Calculated properties

When Si0.5Ge0.5 (alloy, amorphous) is measured, the optical gap is 1.45 eV (film, hydrogenated a-Si,Ge:H, about 50 at.% Ge, glow discharge, Tauc plot). ordered Si0.5Ge0.5 (Imm2, #44) was studied in LAK, where its calculated widest band gap in the vicinity of the Fermi level equals 1.049 eV and its calculated E_gap (HOMO-LUMO) equals 1.049 eV.

N_O (site 1 of 4) in potassium plumbite (P-1, #2) (1 in 16) was studied in HSE06, where its calculated widest band gap in the vicinity of the Fermi level equals 2.268 eV, its calculated E_gap (HOMO-LUMO) equals 2.268 eV, its M_tot per cell equals 1 Bohr magnetons and its largest local spin magnetic moment μ_spin equals 0.783 Bohr magnetons.

Within r2SCAN, Ge substituting for O (4-fold site) in In2Si2O7 (Fd-3m) (1 in 28) is found to have a calculated widest band gap in the vicinity of the Fermi level of 1.455 eV and a calculated E_gap (HOMO-LUMO) of 1.455 eV.

LiRhSnZr (F-43m, #216) was studied in r²SCAN+D3(BJ), where its calculated widest band gap in the vicinity of the Fermi level equals 1.511 eV and its calculated E_gap (HOMO-LUMO) equals 1.511 eV.